DFT results

| compound | symmetry | system | method | remark | result |
|---|---|---|---|---|---|
| TaNbWAl9 | Fmm2 | Cd substituting for Al (next to 8 Al, 2 Nb, 1 Ta and 1 W), 1 in 27 | HSEsol | - | density of states within about 0.4 eV of the Fermi level 0.197 states/eV per atom |
| (001)-oriented intermetallic HfZr5In6 surface | #71 | 6.6 Å thick layer | MACE-MPA-0 (machine-learned potential) | - | surface energy 1.21 J/m2 |
| Ga2NP | #160 | silicon at the gallium position (next to 4 N), on 1 of 16 sublattice sites | vdW-DF-cx | doubtful: it includes the strain energy of another functional's geometry | substitution energy -0.05 eV |
| intermetallic VNi3 | #194 | - | PBEsol | without LO-TO splitting | highest zone-center phonon 307 cm-1 |
| intermetallic WCrFe | #74 | - | PBEsol | - | density of states within about 0.4 eV of the Fermi level 1.188 states/eV per atom |
| sodium strontium rhodium fluoride (NaSrRhF6) | #149 | lanthanum at the strontium position, doped with 16.7% lanthanum | r2SCAN | - | net spin moment of the cell 1 μB; largest spin moment on one atom 0.131 μB |
| (100)-oriented intermetallic LaNiCuAl2 surface | #129 | 6.3 Å thick layer | rMS-RPBEl | doubtful: it includes the strain energy of another functional's geometry | surface energy 1.29 J/m2 |
| indium gold cobalt antimonide (In2AuCoSb2) | #166 | - | TM | - | density of states within about 0.2 eV of the Fermi level 0.469 states/eV per atom |
| (10-10)-oriented intermetallic Rh2In2Sn surface | #164 | 11.5 Å thick layer | v2-sregTM | - | density of states within about 0.2 eV of the Fermi level 0.572 states/eV per atom |
| scandium selenide (Sc2Se3) | #70 | (001)-oriented surface, 11.4 Å thick layer | r2SCAN | - | surface energy 0.48 J/m2 |
| In7P2As3Sb2 | #8 | - | r2SCAN | - | lattice constant a 7.565 Å; lattice constant b 4.364 Å; lattice constant c 25.19 Å |
| intermetallic Pd8Ag | #139 | - | r2SCAN | - | lattice constant a 8.338 Å; lattice constant c 3.940 Å; density 11.63 g/cm³; mean distance to the nearest neighbour 2.771 Å; shortest distance between two atoms 2.767 Å |
| ScHf5C6 | - | (010) film, about 10 Å thick ({110} on the underlying cubic axes), with Ta for the outermost Hf | r2SCAN | - | work function 4.47 eV |
| hafnium telluride (Hf3Te2) | #139 | scandium at the hafnium position (10-fold site), on 1 of 15 sublattice sites | r2SCAN | - | density of states within about 0.4 eV of the Fermi level 0.548 states/eV per atom |
| intermetallic Ru2Co2NiAl5 | - | (11-20)-cut slab, ~8 Å thick, indexed on the ordered crystal's axes, outermost Al replaced by Ga | LDA | - | density of states within about 0.2 eV of the Fermi level 0.686 states/eV per atom |
| tin lead silicide (SnPb4Si) | #8 | - | r2SCAN | - | volume 36.5 Å³/atom |